{"compound": "ZrSiO4", "space_group": "F-43m, cubic", "system": "ε_biax = -1% in the (110) plane", "method": "r2SCAN meta-GGA", "lowest zone-centre optic mode frequency (negative when imaginary) [cm^-1]": -44.11}
{"compound": "Sn2SbI", "space_group": "P4/mmm", "method": "DFT (PBE)", "lowest zone-centre optic mode frequency (negative when imaginary) [cm^-1]": -68.66}
{"compound": "calcium zirconium oxide Ca6ZrO8", "space_group": "Fm-3m, cubic", "method": "DFT (PBEsol)", "lowest zone-centre optic mode frequency (negative when imaginary) [cm^-1]": 117.5, "mean electronic dielectric constant ε_∞": 3.711}
{"compound": "NbC", "space_group": "P63/mmc", "method": "DFT (PBE)", "lowest zone-centre optic mode frequency (negative when imaginary) [cm^-1]": 75.54}
{"compound": "WMoS2Se2", "space_group": "P3m1, trigonal", "method": "SevenNet-l3i5+D3(BJ) (machine-learned potential)", "lowest zone-centre optic mode frequency (negative when imaginary) [cm^-1]": 20.95}
{"compound": "ordered TiSi0.625Ge0.375", "space_group": "Pm, monoclinic", "method": "MACE-MPA-0 (machine-learned potential)", "lowest zone-centre optic mode frequency (negative when imaginary) [cm^-1]": 42.62}
{"compound": "Pb3C2Ge", "space_group": "P3m1, trigonal", "method": "PET-MAD-S 1.6 (machine-learned potential)", "lowest zone-centre optic mode frequency (negative when imaginary) [cm^-1]": 33.35}
{"compound": "rubidium nitride RbN3", "space_group": "P4/mmm, tetragonal", "method": "DFT (PBEsol)", "lowest zone-centre optic mode frequency (negative when imaginary) [cm^-1]": 99.04, "mean electronic dielectric constant ε_∞": 2.537, "orientationally averaged refractive index in the long-wavelength limit": 1.593, "birefringence n_∥ − n_⊥ relative to the optic axis": 0.412}
{"compound": "barium strontium tantalum oxide BaSrTa2O6", "space_group": "Fm-3m, cubic", "method": "SevenNet-0 (machine-learned potential)", "lowest zone-centre optic mode frequency (negative when imaginary) [cm^-1]": 74.99}
{"compound": "ordered Si0.5Ge0.5", "space_group": "P-3m1, trigonal", "method": "DFT (PBE)", "lowest zone-centre optic mode frequency (negative when imaginary) [cm^-1]": 74.75}
{"compound": "MgZnO2", "space_group": "P-3m1", "method": "rigid-ion Morse (force field)", "lowest zone-centre optic mode frequency (negative when imaginary) [cm^-1]": 91.05}
{"compound": "Pb4Si3C", "space_group": "P3m1, trigonal", "method": "SevenNet-l3i5 (machine-learned potential)", "lowest zone-centre optic mode frequency (negative when imaginary) [cm^-1]": 21.05}